DFT results

Formula	Space group	Case	Functional	Density of electronic states g(E) within roughly 0.4 eV on either side of the Fermi level [states/eV per atom]
Hf₅Se₄	I4/m, tetragonal	neutral Hf vacancy defect (13-fold site), supercell size: 27 atoms	r2SCAN	0.535